Calculated properties

1. CaZr(SO4)3 in R3c: DFT-r2SCAN band gap pressure coefficient 70.9 meV/GPa, calculated dE_g/d ln V -5.25 eV, calculated V(∂E_g^dir/∂V) -5.33 eV, modulus of hydrostatic compression 74.0 GPa